crystal & space group & system & theory & remark & result \\
\hline
(110)-oriented Ir$_2$ZnGa surface & No. 123 & 10.6 Å film & PBEsol & - & work function 5.14 eV \\
Ta$_2$W$_2$Se$_7$Te & No. 6 & Fe at the Ta position (next to 5 Se and 1 Te), 1 in 4 & PET-OMat-S (machine-learned potential) & doubtful: it includes the strain energy of another functional's geometry & substitution energy 1.99 eV \\
(001)-oriented Bi$_2$O$_2$S surface & No. 58 & 9.5 Å film & r2SCAN & - & ionization potential 4.87 eV \\
SrCa$_2$Te$_3$ & No. 71 & - & vdW-DF3-opt2 & doubtful & electron effective mass 0.35 m_e \\
SnPb$_5$S$_3$Se$_3$ & No. 8 & - & PBEsol & - & median energy of the optical transitions 2.177 eV \\
MgCoO3 & R-3 & F substituting for O, 1 in 24 & r2SCAN & - & net spin moment of the cell 7 μB; largest spin moment on one atom 0.799 μB \\
delafossite LaCuO$_2$ & - & Se at the Cu position, 1 in 8 & HSE06 & - & calculated widest gap near the Fermi level 2.865 eV; calculated gap between filled and empty levels 0.000 eV; net spin moment of the cell 1 μB \\
Pt4Bi3SbSe4 & Cm & - & PET-MAD-S 1.6 (machine-learned potential) & - & energy of mixing from PtSbSe and PtBiSe in the Pmn21 structure -0.269 meV/atom \\